| formula | functional | remark | result |
|---|---|---|---|
| P6/mmm TaB₂(0001)/I4̄2d ZnSnP₂(110) | r2SCAN+rVV10 | - | shortest nearest-neighbor distance across the interface 2.44 angstrom; interface dipole potential 0.07 eV |
| Pmmn Cu₃Al(100)/Fm3̄m Rh(110) | r2SCAN+rVV10 | - | work of separation W_sep 3.99 J m-2; shortest nearest-neighbor distance across the interface 2.35 angstrom; contact potential difference V_CPD 0.40 eV |
| P6₂22 NbSi₂(101̄0) on top of F4̄3m InSb(110) | r2SCAN+rVV10 with HSE06 band edges | this method failed a lab check: a barrier's change between two metals on one substrate | Φ_Bn -0.22 eV; Φ_Bp 0.31 eV |
| Ccce AuSn₄(001)/Fd3̄m Si(111) | r2SCAN+rVV10 | - | shortest nearest-neighbor distance across the interface 2.44 angstrom |
| Cmce LaOS(201)/Imma Zn₂SnO₄(010) [spinel (110)] | r2SCAN+rVV10 | - | work of separation W_sep 1.58 J m-2; shortest nearest-neighbor distance across the interface 1.95 angstrom; interface dipole potential -0.50 eV |
| Fm3̄m NbN(100)/P6̄m2 TaN(101̄0) | r2SCAN+rVV10 | - | work of separation W_sep 1.90 J m-2; shortest nearest-neighbor distance across the interface 1.96 angstrom; contact potential difference V_CPD -2.22 eV |
| R-3 CaPdF6(12-32) on F-43m GaN(110) | r2SCAN+rVV10 | - | work of separation W_sep 1.65 J m-2; shortest nearest-neighbor distance across the interface 1.82 angstrom; interface dipole potential 0.91 eV |
| Ba0.5Pb0.5HfO3/YIn0.5Lu0.5O3 on PbSnO3(001) | a dielectric-dependent hybrid+SOC | - | band offset VBM(first layer) − VBM(second layer) 0.101 eV; calculated bandgap of the first layer 4.044 eV; calculated bandgap of the second layer 5.752 eV |
| I4̄2d ZnGeP₂(100)/F4̄3m AlP(100) heterojunction, fit 2 | HSE06 hybrid DFT | not checked against measurements | band offset VBM(film) − VBM(substrate) 0.66 eV; band offset CBM(film) − CBM(substrate) 0.26 eV |
| Immm RbO(011) on P63/mmc BN(0001) | r2SCAN+rVV10 | - | work of separation W_sep 0.24 J m-2; shortest nearest-neighbor distance across the interface 3.24 angstrom; interface dipole potential -0.12 eV |
| P4̄m2 Si₃Ge(112) [diamond structure (110)]/Pnma GdAlO₃(001) | r2SCAN+rVV10 | - | work of separation W_sep 2.01 J m-2; shortest nearest-neighbor distance across the interface 1.77 angstrom; interface dipole potential 2.27 eV |
| Pm-3m TbMg(111) on P-3m1 La2O3(0001) | r2SCAN+rVV10 with HSE06 band edges | this method failed a lab check: a barrier's change between two metals on one substrate; 4f levels left out | Φ_Bn 1.12 eV; Φ_Bp 4.15 eV |